Computed values

With LAK on r2SCAN geometries, we obtain for an In atom (bonded to 5 O at 2.09 to 2.12 Å) in a-InGaZnO4 (low density, 4.75 g/cc) (no defects, quench #8) (remark: such values missed their lab check, which had only other elements; a learned potential made the glass) a quadrupole coupling C_Q of ¹¹⁵In of 235 MHz. With transition-state theory on r2SCAN+rVV10, we obtain for tetrakis(dimethylamido)hafnium adsorbed on a full inhibitor layer of HCOOH (bound by HCOOH + OH* → CHO2* + H2O; 4.1 per nm²) on a-SiO2 slab with 4.1 surface OH per nm² (slab cell with a surface area of 1.45 nm²) (remark: not checked against measurements; one patch of a glass that a learned potential made; the slab has a lower form; with estimated vibrations) a log10 of the rate constant of molecular desorption in s⁻¹ (150 °C) of 12.7.